Computed values

According to HSE, a neutral vacant Ru site (VRu) in tetragonal ScZrRuAg (space group P4mm) (32-atom host supercell, chemical potentials taken from the elemental phases) (remark: doubtful: it includes the strain energy of another functional's geometry) has an E_form of 2.47 eV.

At the r²SCAN level, a neutral native Ba interstitial (Ba_i) in monoclinic Cs2BaSn2Te4 (space group C2/m) (27-atom host supercell, chemical potentials taken from the elemental phases) shows an E_form of -0.60 eV.

According to PET-OMat-S (machine-learned potential), a neutral Pt vacancy (site 3 of 4) in Ti2Pt9In (space group P4/mmm) (24-atom cell, from the pure elements) has an E_form of 2.07 eV.

At the PET-MAD-S 1.6 (machine-learned potential) level, a neutral vacant Sr site (VSr) in tetragonal SrCoSi (space group P4/nmm) (24-atom host supercell, chemical potentials taken from the elemental phases) shows an E_form of 2.10 eV.